Computed values

crystal & case & method & remark & minimum segregation energy over all sites, relative to a substitutional site in bulk Mo (negative if bound) [eV] \\
\hline
Mo (bcc) sigma-5 (310)[001] symmetric tilt boundary containing V & one solute atom per 0.78 nm² & r2SCAN meta-GGA & this method missed its lab check & 0.05 \\